Task: estimate the r2SCAN result for the (10-10) surface of trigonal Ti3TaNb2Ru6 intermetallic in P-3m1 (film thickness 7.6 Å).
Answer: N(E) within ~0.2 eV of EF 0.690 states/eV per atom

Task: estimate the r2SCAN result for the neutral Pd vacancy (V_Pd) (site 3 of 3) in monoclinic Pd2Au3Cu intermetallic in C2/m (36 atoms per supercell).
Answer: N(E) within ~0.4 eV of EF 0.395 states/eV per atom